Formula, Space group, Method, Result
MgBeSbH, P3m1, PET-OMAD-S (machine-learned potential), Hill-averaged shear modulus GH 17.80 GPa; Young's modulus E in the Hill approximation 48.59 GPa; elastic modulus C11 88.38 GPa; elastic modulus C12 62.77 GPa; elastic modulus C13 38.20 GPa; elastic modulus C33 88.53 GPa
LaRh2SiAs, I4mm, r2SCAN, density of states within about 0.2 eV of the Fermi energy 0.542 states/eV per atom; Drude plasma energy ħω_p averaged over directions 3.371 eV; intraband plasma frequency ωp (E ∥ ab) 2.929 eV; Drude plasma frequency for light polarized along c 4.114 eV; mean ρ0 × λ over crystal directions 16.70 10⁻¹⁶ Ω m²; in-plane ρλ product 19.08 10⁻¹⁶ Ω m²